Crystal; Space group; Theory; Remark; Magnetic moment per atom [μB/atom]
NiFeOF3; P21; r2SCAN+rVV10; -; 0.00
Se; R-3; r2SCAN+rVV10; -; 0.00
TlSeO3F; P-1; r2SCAN+rVV10; -; 0.00
Ba2VO(AsO4)2; P21; r2SCAN+U; the magnetic order is undecided; 0.07